Calculated properties

a normal Si-O bond close to the Si(001)/HfO2 interface (0.4 Å into the Si from interface 1, the upper (001) face of Si against HfO2, total charge 0, reaction: Si-O + H2 → Si-H + H-O) was studied in HSE (remark: one path at one site in one model; not checked against measurements), where its E_IS − E(site⁰) − E(H2, gas) equals 0.46 eV, its energy at the top of the minimum-energy path relative to the unreacted neutral site and isolated H2 equals 2.59 eV and its final-state energy relative to the isolated neutral site and gas-phase H2 equals 2.42 eV.

a regular Al–O bond near the a-Al2O3/β-Ga2O3(-201) interface (1.1 Å into the amorphous Al2O3 from interface 2, total charge 0, reaction: Al-O + H2 → Al-H + H-O) was studied in RPBE (remark: one path at one site in one model; not checked against measurements), where its E_IS − E(site⁰) − E(H2, gas) equals 0.79 eV, its energy at the top of the minimum-energy path relative to the unreacted neutral site and isolated H2 equals 1.98 eV and its final-state energy relative to the isolated neutral site and gas-phase H2 equals 1.95 eV.

a normal Si–O bond near the SiO2/SiC interface on the polar faces of the 4H polytype, in interface model 4 (1.4 Å into the amorphous SiO2 from interface 1, the Si face, (0001), of 4H-SiC against SiO2, total charge 0, reaction: Si-O + H2 → Si-H + H-O) was studied in RPBE (remark: one path at one site in one model; not checked against measurements), where its E_IS − E(site⁰) − E(H2, gas) equals 0.20 eV, its energy at the top of the minimum-energy path relative to the unreacted neutral site and isolated H2 equals 2.55 eV and its final-state energy relative to the isolated neutral site and gas-phase H2 equals 1.68 eV.